{"compound": "α-cristobalite SiO2(101) with OSiMe3 and OH coverages of 2.4 and 2.4 nm⁻²", "system": "intact adsorbed MeOH, coverage 0.61 per nm²", "method": "r2SCAN on r2SCAN+rVV10 geometries", "remark": "one of several forms of this termination", "change in the vacuum energy level from the adsorbate-free to the adsorbate-covered surface [eV]": -0.05}
{"compound": "gas-phase dissociation MgCp(NHMe) → Mg(NHMe) + Cp", "method": "PBE0-D3(BJ)//ωB97X-D3(BJ)", "remark": "not checked against measurements", "ΔE_diss(0 K) [eV]": 3.43}
{"compound": "gaseous Si(NMe2)2", "system": "name: bis(dimethylamido)silicon", "method": "CCSD(T)//ωB97X-D3(BJ)", "remark": "not checked against measurements", "ionization energy without geometry relaxation [eV]": 7.81, "adiabatic ionization potential [eV]": 7.53}
{"compound": "breakdown of CHC already adsorbed on tungsten (110) into CH* and adsorbed C", "method": "optB88-vdW//rev-vdW-DF2", "remark": "the same calculation in rev-vdW-DF2 missed its lab check", "E_TS − E_IS, with the adsorbed reactant as initial state [eV]": 1.34}
{"compound": "surface-bound Ti(N(CH3)2)(NH3) on TiN(100) with mixed nitrogen–titanium termination", "method": "rev-vdW-DF2", "Bader charge on the adsorbate (net) [e]": 0.40, "work function change upon adsorption at one adsorbate per 1.07 nm² [eV]": -0.79, "largest harmonic frequency of the adsorbed species [cm-1]": 3370}
{"compound": "a-TiO2 with a surface OH coverage of 4.1 per nm²", "system": "trimethoxy(propyl)silane adsorbed, 1.46 nm² cell, gas at 10 Pa", "method": "transition-state theory on optB88-vdW//r2SCAN+rVV10", "remark": "not checked against measurements; one patch of a glass that a learned potential made", "log10 of the fractional coverage of physisorbed or chemisorbed intact molecules in equilibrium with the gas at 250 °C, not counting reactions": -2.9}
{"compound": "β-trisilicon tetranitride", "system": "C–C complex (C_Si–C_N), charge +1, C1 symmetry, local vibrational mode: the highest of 4, in a phonon gap", "method": "HSE06 at r2SCAN's lattice", "remark": "its lab check passed, but had no case like this; the structure may be metastable in r2SCAN", "ω_harm (84-site cell, 1 k-point) [cm-1]": 815}
{"compound": "adsorbate-free Cu(111)", "system": "C atom (bonded to 3 H and C) of intact adsorbed EtOH, coverage 1.14 per nm²", "method": "RPBE ΔSCF on r2SCAN+rVV10 geometries", "remark": "the hole is probably overscreened in this small cell", "C 1s binding energy (referenced to the Fermi level, calibrated to one measured line) [eV]": 285.15}
{"compound": "amorphous InGaZnO4 of low density (4.75 g/cm³)", "system": "nearest metal to an H on metal at an O vacancy holding one H (charge +1)", "method": "r2SCAN ΔSCF", "remark": "not checked against measurements; a learned potential made the glass; without the cell's charged background, about 0.2 eV higher per unit of positive charge", "mean shift in Zn 2p core-electron binding energy (ΔCEBE) across 4 sites where the atom is zinc, measured from that element's average in the defect-free film [eV]": 0.30, "Zn 2p XPS binding-energy shift from the element's average in the defect-free film (lowest of 4 sites occupied by Zn) [eV]": -0.02, "Zn 2p binding energy minus its mean over Zn atoms in the defect-free film, highest of 4 sites where the atom in question is Zn [eV]": 0.60}
{"compound": "Al3Ni5", "space_group": "Cmmm", "system": "site-exchange disorder, long-range order parameter 0.76, where 1 is ordered and 0 random", "method": "LDA on PBEsol geometries", "remark": "a cell changed shape, which a film might not allow", "g(E_F), electronic density of states per atom at the Fermi level [states/(eV atom)]": 0.53, "total energy per atom referenced to the perfect lattice [eV atom⁻¹]": 0.093}
{"compound": "OH-terminated amorphous HfO2 (6.7 OH/nm²)", "system": "reaction O-H* + ZrCp(NMe2)3 → O-Zr(C5H5)(NMe2)2* + HNMe2 (first ligand exchange), 1.19 nm² cell", "method": "transition-state theory on ωB97M-V//r2SCAN+rVV10", "remark": "r2SCAN+rVV10 missed its lab check on barriers; a barrierless path may exist; one patch of a glass that a learned potential made", "common logarithm of the rate constant in s⁻¹ for the adsorbed reactant to cross the barrier at 100 °C": 10.8, "common logarithm of the rate constant in s⁻¹ for the adsorbed reactant to cross the barrier at 200 °C": 11.2, "common logarithm of the rate constant in s⁻¹ for the adsorbed reactant to cross the barrier at 300 °C": 11.4, "common logarithm of the rate constant in s⁻¹ for the adsorbed reactant to cross the barrier at 400 °C": 11.6}
{"compound": "gas-phase reaction GaCl2(OAc) → GaCl2 + OAc", "method": "ωB97M-V//PBE0-D3(BJ)", "remark": "not checked against measurements", "bond dissociation enthalpy (BDE) at 298 K [kJ mol⁻¹]": 448.5, "Gibbs free energy change of the reaction at 298 K and 1 bar [kJ mol⁻¹]": 394, "Gibbs free energy change of the reaction at 500 K and 1 bar [kJ mol⁻¹]": 356, "Gibbs free energy change of the reaction at 700 K and 1 bar [kJ mol⁻¹]": 319}
{"compound": "Ru(cyclo[CCHCHCHCH])Cp adsorbed on Ru(10-11)", "method": "rev-vdW-DF2", "Bader charge on the adsorbate (net) [e]": -0.27, "work function change upon adsorption at one adsorbate per 1.59 nm² [eV]": -0.94, "largest harmonic frequency of the adsorbed species [cm-1]": 3158}
{"compound": "a-Al2O3 with a surface OH coverage of 7.2 per nm²", "system": "reaction CHO2* + H* → HCOOH at a full inhibitor layer of HCOOH (bound by HCOOH + OH* → CHO2* + H2O; 4.5 per nm²), 1.11 nm² cell", "method": "r2SCAN+rVV10", "remark": "this method missed its lab check on layers' densities and losses; one patch of a glass that a learned potential made; other bonds change too; the slab has a lower form", "activation energy [eV]": 1.14, "reaction energy to the adsorbed products [eV]": 1.01, "ΔE_r (gaseous product desorbed) [eV]": 1.53, "desorption energy of the gaseous by-product [eV]": 0.52}
{"compound": "the third transition state in the aqueous cleavage of the Si-Si bond of Si(OH)3-SiH3 (a cluster model of silicon) by F⁻", "system": "3 further explicit waters, etchant at 1 mol/L, associative path; at this point: H transfer", "method": "B3LYP-D4/C-PCM", "Si-Si bond distance (bond to the leaving group) [Å]": 4.127, "imaginary frequency magnitude [cm-1]": 981}
{"compound": "wurtzite GaN", "space_group": "P63mc", "system": "Cu on Ga's site, in its lowest form at each charge", "method": "DFT-HSE06", "remark": "not checked against measurements", "trace of the relaxation volume tensor for q = +1, E_F at the VBM [Å^3]": 0.8, "ΔV_rel (q = +1, E_F = E_C) [Å^3]": 6.9, "rate of change of the formation energy with equibiaxial tensile strain in (001), charge +1, Fermi level at the top of the valence band [meV/%]": -36, "strain derivative of the defect formation energy under uniaxial tension along [100], charge state +1, Fermi level at the VBM [meV/%]": -12}